DFT results

With WC, we obtain for ordered Ta₂.₅Nb₀.₅Sb in P4̄m2 (remark: doubtful: it includes the strain energy of another functional's geometry) a mixing enthalpy with respect to Pm3̄n Nb₃Sb and Pm3̄n Ta₃Sb of -0.003 meV atom⁻¹.

With r2SCAN meta-GGA, we obtain for Ta₂NbCN₂(010) in Amm2 (18.3 Å thick) an average nearest-neighbor distance of 2.073 angstrom, a height difference between the highest and lowest nuclei in the film of 17.48 angstrom and a shortest nearest-neighbor distance of 1.961 angstrom.

Calculations on SiO₂(010) in Cc (4.4 Å thick) with HSE06@PBE yield an EA of 2.42 eV. In experiments on SiO2 (amorphous), the electron affinity is 0.9 eV (300 K, approximate).

Calculations on a free-standing 2D crystal of Ga₆Te₅Se with DFT (PBEsol) yield an average nearest-neighbor distance of 2.535 angstrom, a vertical height h between the lowest and highest atoms of 5.061 angstrom, an a-axis length of 6.930 angstrom, an avg. distance from Se to its 3 NNs of 2.492 angstrom and an avg. distance from Te to its 3 NNs of 2.661 angstrom.

With MACE-MPA-0 (machine-learned potential), we obtain for Co₃Ge₂ in P6̄m2 a V/N of 13.0 Å³ per atom.

Calculations on ZnCd3S2Se2 in Fmm2 with PET-OMat-S (machine-learned potential) yield an enthalpy of formation of -0.66 eV per atom.

Calculations on the (010) surface of In2Sn in C2/m (8.4 Å film) with DFT (PBE) (remark: doubtful: it includes the strain energy of another functional's geometry) yield a specific surface energy of 0.36 J/m2.

With DFT-LDA, we obtain for a free-standing 2D crystal of Janus PtSSe in P3m1 (2-layer) a calculated band-gap energy of 0.28 eV.

With PBE+D3(BJ), we obtain for BiTeI in P63mc an electron effective mass m* of 0.38 m_e.

Calculations on YB6 in Pm-3m with DFT-LDA yield a V/N of 9.4 Å³ per atom.

With DFT (PBE), we obtain for a N atom occupying an O lattice site (N_O) (6-fold site) in Sr₂GaTaO₆ in I4/m (site fraction 1/24) (remark: doubtful) a total spin magnetic moment of the cell of 1.001 μ_B.

With r2SCAN+D3(BJ)-ATM, we obtain for Bi substituting for S (next to 3 Rh) in a sheet of SbRhS4 (12.5% Bi) a calculated widest DOS gap near the Fermi level EF of 0.421 eV and a calculated energy gap between occupied and unoccupied states of 0.000 eV.